DFT results

V3MoO6 in R32 by r2SCAN+rVV10 => maximum local magnetic moment 1.42 μ_B, volume magnetization μ0M 0.00 T
CaWO4 in I4_1/a by phonons at Γ and the response to a field (r2SCAN) => zero-frequency dielectric constant ε(0) given to AMSET 10.3, effective phonon energy for polar optical scattering 56 meV